La-Co compound La₂Co in C2/m, (101̄) surface plane, spin-restricted | r2SCAN | electron work function: 2.44 eV
antiperovskite Mn₃SnN in Pm3̄m, (110) surface plane | r2SCAN | electron work function: 3.79 eV
UCo₃Si₂ (uranium cobalt silicide) in C2/m, (001) surface plane | PBEsol | electron work function: 3.84 eV
VCr₂C₂ (vanadium chromium carbide) in Cmcm, (130) surface plane | r2SCAN | electron work function: 4.38 eV
Ba-Mg-Al compound Ba₂Mg₁₅Al₂ in C2/m, (110) surface plane | r²SCAN+rVV10 | electron work function: 3.38 eV
MnNiAl2 in P4/mmm, (103) surface | r2SCAN | electron work function: 4.41 eV
Nd-Mg-Cu compound NdMgCu₄ in F4̄3m, (110) surface plane | r2SCAN | electron work function: 3.81 eV
6R-calcium disilicide in R3̄m, (101̄7) surface plane | r2SCAN | electron work function: 3.71 eV
Zr-Mn-Fe compound Zr₂MnFe₃ in R3̄m, (112̄3) surface plane | r2SCAN | electron work function: 3.73 eV
Y3C in Immm, (010) surface | vdW-DF3-opt2 | electron work function: 3.02 eV
Ba-Sn compound BaSn₃ in P6₃/mmc, (101̄1) surface plane | r2SCAN | electron work function: 3.71 eV
CaB4 in P4/mbm, (111) surface | r²SCAN+rVV10 | electron work function: 3.40 eV
Ni₅SiB in P4/nbm, (212) surface plane, spin-restricted | r2SCAN | electron work function: 4.87 eV
CuAuSn in I4/mmm, (001) surface | r2SCAN | electron work function: 4.61 eV
L21 Co₂TaGa, (110) surface plane | r²SCAN+rVV10 | electron work function: 4.68 eV
Na-Sr-Tl compound NaSr₅Tl₆ in Immm, (100) surface plane | r2SCAN | electron work function: 3.01 eV
NbNiSi (niobium nickel silicide) in Pnma, (112) surface plane, spin-restricted | r2SCAN | electron work function: 4.59 eV
ThCoBC in P4/nmm, (111) surface, no spin | r2SCAN | electron work function: 3.35 eV
Ti-V-Mo compound Ti₂VMo₂ in R3̄m, (011̄8) surface plane | PBEsol | electron work function: 4.21 eV
MoZn5 in Cmmm, (010) surface | r2SCAN | electron work function: 4.03 eV
NbRhP in Pnma, (013) surface | r2SCAN | electron work function: 4.23 eV
Y-Pd-In compound YPdIn in P6̄2m, (303̄2) surface plane | r2SCAN | electron work function: 3.67 eV
half-Heusler MnNiSb in F4̄3m, (110) surface plane | r2SCAN | electron work function: 4.54 eV
ZrCoAs (zirconium cobalt arsenide) in Pnma, (210) surface plane | r2SCAN | electron work function: 3.81 eV
Sc₆ZnTe₂ (scandium zinc telluride) in P6̄2m, (101̄0) surface plane | r²SCAN+rVV10 | electron work function: 3.54 eV
Nd-Co-Al compound Nd₂Co₃Al₉ in Cmcm, (110) surface plane, spin-restricted | r2SCAN | electron work function: 4.23 eV
IrB₃ (iridium boride) in P6₃/mmc, (101̄0) surface plane | r2SCAN | electron work function: 4.72 eV
V-Rh-Pt compound VRh₄Pt₄ in I4/mmm, (301) surface plane | r2SCAN | electron work function: 5.22 eV
ScNiB2 in Pnma, (210) surface, no spin | r2SCAN | electron work function: 3.72 eV
ordered Zr₀.₂₅Ti₀.₇₅ in P6₃/mmc, (112̄2) surface plane | PBEsol | electron work function: 3.41 eV
PrRhSi₂ (praseodymium rhodium silicide) in Cmcm, (021) surface plane | r2SCAN | electron work function: 2.98 eV
Hf3Zn4Ga4 in Immm, (110) surface | r2SCAN | electron work function: 4.37 eV